DFT results

r2SCAN gives orthorhombic KVO₃ (potassium metavanadate) (Pbcm) a magnetic moment of 0.00 μB/atom. r2SCAN+rVV10 gives Sr2SiSe4 (P21) a magnetic moment of 0.00 μB/atom. r2SCAN predicts that BaAu5 (P6/mmm) has a magnetic moment of 0.00 μB/atom. r2SCAN gives rhombohedral PdGe₂Te₂Se₂ (R3̄m) a magnetic moment of 0.00 μB/atom. PBE gives orthorhombic SnSr (Cmcm) a magnetic moment of 0.00 μB/atom. r2SCAN gives La2Ni2Zn (C2/c) a magnetic moment of 0.00 μB/atom. r2SCAN+rVV10 predicts that rhombohedral InSc₂TlS₄ (R3̄m) has a magnetic moment of 0.00 μB/atom. r2SCAN predicts that orthorhombic AlInSiS₄ (I222) has a magnetic moment of 0.00 μB/atom. r2SCAN+rVV10 gives orthorhombic ZnBaCl₄ (Pnna) a magnetic moment of 0.00 μB/atom. r2SCAN predicts that monoclinic NaAlMo₂O₈ (sodium aluminum molybdate) (C2/c) has a magnetic moment of 0.00 μB/atom. r2SCAN gives monoclinic AlScBa₂SiO₇ (P2₁/m) a magnetic moment of 0.00 μB/atom. r2SCAN gives orthorhombic Be₄Zr₃ (Immm) (remark: the magnetic order is undecided) a magnetic moment of 0.18 μB/atom.